Computed values

the reaction RuCl(NH2)⁺(g) → Ru(NH2)(g) + Cl⁺(g) was studied in ωB97M-V//ωB97X-D3(BJ) (remark: not checked against measurements), where its dissociation energy at 0 K equals 8.50 eV.

Within ωB97M-V//ωB97X-D3(BJ), the gas-phase dissociation CH2FCF3⁻ (much stretched) → CF3CHF + H⁻ (parent molecule: 1,1,1,2-tetrafluoroethane) (remark: not checked against measurements; the ion is at best metastable) is found to have a dissociation energy at 0 K of 2.96 eV.

the gas-phase dissociation ZnMe(NHtBu)⁺ → Zn(NHtBu)⁺ + CH3 was studied in ωB97M-V//ωB97X-D3(BJ) (remark: not checked against measurements), where its dissociation energy at 0 K equals 3.03 eV.

Within ωB97M-V//ωB97X-D3(BJ), the gas-phase dissociation SiMe(CF3)⁻ → Si(CF3) + CH3⁻ (remark: not checked against measurements) is found to have a dissociation energy at 0 K of 4.56 eV.

the dissociation of gas-phase LiI⁺ into Li⁺ and I was studied in ωB97M-V//ωB97X-D3(BJ) (remark: not checked against measurements), where its dissociation energy at 0 K equals 0.68 eV.

Within ωB97M-V//ωB97X-D3(BJ), the gas-phase dissociation n-C3F7OCH3⁺ (in loosely held pieces) → C2F5 + CH3OCF2⁺ (parent molecule: heptafluoropropyl methyl ether) (remark: not checked against measurements) is found to have a dissociation energy at 0 K of 0.12 eV.

Within ωB97M-V//ωB97X-D3(BJ), the gas-phase dissociation SnEt3Cl⁺ → SnEt2Cl + C2H5⁺ (remark: not checked against measurements) is found to have a dissociation energy at 0 K of 2.29 eV.

formation of the CF$_{3}$⁻ fragment ion from gas-phase W(CF$_{3}$)F$_{5}$⁻ by neutral loss of WF$_{5}$ was studied in ωB97M-V//ωB97X-D3(BJ) (remark: not checked against measurements), where its dissociation energy at 0 K equals 3.70 eV.

the dissociation of TaOF$_{2}$⁻ into TaF$_{2}$⁻ and O in the gas phase was studied in ωB97M-V//ωB97X-D3(BJ) (remark: not checked against measurements; a ground state's spin is unsure), where its dissociation energy at 0 K equals 8.26 eV.

Within ωB97M-V//ωB97X-D3(BJ), the gas-phase dissociation tBuCl⁺ → tBu + Cl⁺ (parent molecule: tert-butyl chloride) (remark: not checked against measurements; the ion is at best metastable) is found to have a dissociation energy at 0 K of 6.28 eV.

Within ωB97M-V//ωB97X-D3(BJ), the gas-phase dissociation GeCpMe3⁺ → GeCpMe2 + CH3⁺ (remark: not checked against measurements) is found to have a dissociation energy at 0 K of 5.53 eV.

the dissociation of gas-phase SrS⁺ into Sr⁺ and S was studied in ωB97M-V//ωB97X-D3(BJ) (remark: not checked against measurements), where its dissociation energy at 0 K equals 2.86 eV.